{"compound": "LiCa2Mn2Si5O14(OH)", "space_group": "P-1", "method": "r²SCAN+U", "bulk modulus [GPa]": 101}
{"compound": "VMo2O5", "space_group": "P-1", "method": "r²SCAN+U", "bulk modulus [GPa]": 183}
{"compound": "W₃IrC₂", "space_group": "P-6m2, hexagonal", "method": "r2SCAN", "bulk modulus [GPa]": 374}
{"compound": "YAl(BO₃)₂", "space_group": "P6₃/m, hexagonal", "method": "r2SCAN", "bulk modulus [GPa]": 180}
{"compound": "beta-beryllium nitride", "method": "r2SCAN", "bulk modulus [GPa]": 223}
{"compound": "V₇Ni", "space_group": "Pm-3, cubic", "method": "r2SCAN", "bulk modulus [GPa]": 203}
{"compound": "MnPd₈", "space_group": "C2/m, monoclinic", "method": "r2SCAN", "bulk modulus [GPa]": 174}
{"compound": "Ti₁₁CrGa₆", "space_group": "P-31m, trigonal", "method": "r2SCAN", "bulk modulus [GPa]": 114}
{"compound": "MoAsO₄", "space_group": "P2₁/c, monoclinic", "method": "r²SCAN+U", "bulk modulus [GPa]": 61}
{"compound": "NiTaO₄", "space_group": "I4₁md, tetragonal", "method": "r²SCAN+U", "bulk modulus [GPa]": 190}
{"compound": "monoclinic titanium monoxide", "space_group": "C2/m, monoclinic", "method": "r²SCAN+U", "bulk modulus [GPa]": 179}
{"compound": "CuInO₃", "space_group": "R3c, rhombohedral", "method": "r²SCAN+U", "bulk modulus [GPa]": 167}
{"compound": "Cs₂ScInF₆", "space_group": "Fm-3m, cubic", "method": "r2SCAN", "bulk modulus [GPa]": 38}
{"compound": "LaScCo₂C₂", "space_group": "P-4m2, tetragonal", "method": "PBEsol", "bulk modulus [GPa]": 152}
{"compound": "Cs2AgSb", "space_group": "Cmcm", "method": "r2SCAN", "bulk modulus [GPa]": 15}
{"compound": "In₂AlTe₃", "space_group": "C2/m, monoclinic", "method": "r²SCAN+rVV10", "bulk modulus [GPa]": 21}
{"compound": "HfFe2Si2", "space_group": "Pbcm", "method": "r2SCAN", "bulk modulus [GPa]": 171}
{"compound": "WCo₃B₂", "space_group": "R-3m, rhombohedral", "method": "r2SCAN", "bulk modulus [GPa]": 303}
{"compound": "MnInO(AsO4)", "space_group": "C2/c", "method": "r2SCAN", "bulk modulus [GPa]": 136}
{"compound": "AlGeSiTe", "space_group": "P-3m1", "method": "r²SCAN+rVV10", "bulk modulus [GPa]": 39}
{"compound": "BaHgICl", "space_group": "P4/nmm, tetragonal", "method": "r2SCAN", "bulk modulus [GPa]": 13}
{"compound": "BiCu₂O₂(PO₄)", "space_group": "Pnma, orthorhombic", "method": "r²SCAN+rVV10", "bulk modulus [GPa]": 117}
{"compound": "CuCd₄O₅", "space_group": "P2₁/c, monoclinic", "method": "r²SCAN+U", "bulk modulus [GPa]": 141}
{"compound": "V12Fe5B2", "space_group": "Cmmm", "method": "r2SCAN", "bulk modulus [GPa]": 156}